Computed values

Task: estimate the HSE06 ΔSCF on r2SCAN geometries result for the H-vacancy pair (H_i–v_Te) in cadmium telluride CdTe (charge +1, atom: Cd with 3 Te at 2.76 Å, 3.5 Å from the defect) (remark: such values missed their lab check, which had only other elements).
Answer: ΔBE(Cd 3d) vs. defect-free bulk 0.76 eV